First-principles data

- HfTi2P (space group Cmcm): r2SCAN meta-GGA Vzz at the Hf nucleus -13.7 ×10²¹ V/m², electric field gradient asymmetry η at the hafnium nucleus 0.56, magnitude of e²qQ/h at the Hf site 1115 MHz, maximum hafnium nuclear quadrupole resonance (NQR) frequency 231 MHz, Vzz at the Ti nucleus 1.82 ×10²¹ V/m², electric field gradient asymmetry η at the titanium nucleus 0.82
- Li2NiCl5 (space group Cmcm): r2SCAN+U+rVV10 Vzz at the Li nucleus -0.088 ×10²¹ V/m², electric field gradient asymmetry η at the lithium nucleus 0.92, magnitude of e²qQ/h at the Li site 0.085 MHz, maximum lithium nuclear quadrupole resonance (NQR) frequency 0.048 MHz, Vzz at the Ni nucleus 1.83 ×10²¹ V/m², electric field gradient asymmetry η at the nickel nucleus 0.04